Simulation summary

With r²SCAN, we obtain for a baddeleyite-type niobium oxynitride(100) slab [P2_1/c, #14] a surface energy σ of 1.3 J/m^2.
With Boltzmann equation in PET-MAD, on a structure that the potential relaxed and DFT didn't, we obtain for KInSb4 [Pnma, #62] (temperature: 300) a coherence (tunnelling) conductivity normalised to total κL at 300 K (BTE, MLIP force constants) of 7.00 %, a MLIP-BTE ratio of four-phonon to total scattering for heat-conducting modes at T = 300 K of 13.0 %, a phonon mean-free-path at a normalised accumulated thermal conductivity of 0.5 at 300 K (Peierls–Boltzmann equation, ML interatomic potential) of 15.1 nm, a BTE-calculated a-axis lattice thermal conductivity κL at T = 300 K using a machine learning potential (MLP) of 0.59 W m⁻¹ K⁻¹, a b-axis lattice thermal conductivity at 300 K (machine-learned interatomic potential, phonon BTE) of 2.17 W m⁻¹ K⁻¹ and a lattice thermal conductivity κL in the c direction at 300 K from the phonon BTE with a machine learning interatomic potential of 0.50 W m⁻¹ K⁻¹.